First-principles data

Q: What does r²SCAN+rVV10 give for ThTe in Pm$\bar{3}$m (face: (1 0 0))?
A: The surface energy γ of the (100) face with its energetically favored termination is 0.75 J/m² and the electron work function ϕ of the (100) facet in its energetically favoured termination is 5.01 eV.